formula & space group & system & method & remark & result \\
\hline
copper dialuminide (CuAl$_2$) & I4/mcm, no. 140 & free-standing (110) slab, 0.99 nm thick,, 9 atomic layers, both faces Al-terminated and cut 1.35 Å above the next Al layer, with 4.9 O atoms/nm² adsorbed in an ordered layer on the top face & r²SCAN & this method missed its lab check on elements' work functions & work function (mean of the top and bottom faces) 4.97 eV \\
pseudomorphic Ag on Ta(110) & - & 3 monolayers & r2SCAN+rVV10 & - & work function 4.39 eV; shortest distance from the first layer to substrate Ta 2.86 Å; Bader charge per atom of the first layer -0.28 e; magnitude of the top layer's Hirshfeld spin moment per atom 0.00 μB; top layer's d-band centre relative to the Fermi level -4.31 eV \\
SiH adlayer on the Ru(10$\bar{1}$5) surface & - & 1.35 nm² cell & rev-vdW-DF2 & a forced packing, past saturation & work function (17.7 per nm²) 4.15 eV; mean Bader charge per adsorbate (17.7 per nm²) 0.37 e \\
scandium trialuminide (Al$_3$Sc) & Pm$\bar{3}$m, no. 221 & free-standing (111) slab, 1.18 nm thick,, 5 atomic layers, with 3.5 N atoms/nm² adsorbed in an ordered layer on the top face & PBEsol on rescaled r2SCAN geometries & this method missed its lab check on elements' work functions & work function (mean of the top and bottom faces) 4.55 eV \\